Formula, System, Method, Remark, Length of the new Ge-Br bond in the product [Å]
Ge(111) with every top Ge atom bearing a single H, "etch step (*Ge)2GeBr2 + Br(g) → (*Ge)GeBr3 + *Ge• (Br• breaking the Ge-Ge back bond; once the site has reacted with 1 HBr), 1.25 nm^2 surface supercell", r2SCAN+rVV10, its electronic state is in doubt, 2.35